At the r²SCAN level, monoclinic Ga2 Mg2 N4 Sr1 [No. 8] shows a Ga a-axis RMS displacement at 298 K of 0.064 angstrom, a u_rms(Ga) along b at 298 K of 0.063 angstrom, a square root of the c-axis mean-square displacement (MSD) of Ga at 298 K of 0.062 angstrom, a N a-axis RMS displacement at 298 K of 0.074 angstrom, a u_rms(N) along b at 298 K of 0.069 angstrom and a square root of the c-axis mean-square displacement (MSD) of N at 298 K of 0.074 angstrom. According to HSE06 + spin-orbit coupling, electrons in Cu2ZnSiTe3S [Cm] has a thermopower at 900 K for a doping level of 1e+18 cm⁻³ of -504 uV/K, a thermopower at 900 K for a doping level of 1e+19 cm⁻³ of -314 uV/K and a thermopower at 900 K for a doping level of 1e+20 cm⁻³ of -158 uV/K. According to r²SCAN+rVV10, Rb2MnCrS4 [Fddd] has a largest phonon frequency in the Brillouin zone of 462 cm⁻¹, a highest Γ-point LO phonon wavenumber of 462 cm⁻¹, a centroid of the phonon DOS of 185 cm⁻¹, a Debye temp. (from avg. phonon frequency) of 355 K, a maximum phonon gap of 57 cm⁻¹ and a phonon zero-point energy EZP of 34.4 meV atom⁻¹. According to HSE06 + spin-orbit coupling, mobile holes (h⁺) in orthorhombic Ba1 Te2 [No. 62] has a thermopower at 900 K for a doping level of 1e+18 cm⁻³ of -24 uV/K, a thermopower at 900 K for a doping level of 1e+19 cm⁻³ of 406 uV/K, a thermopower at 900 K for a doping level of 1e+20 cm⁻³ of 293 uV/K and a thermopower at 900 K for a doping level of 1e+21 cm⁻³ of 108 uV/K.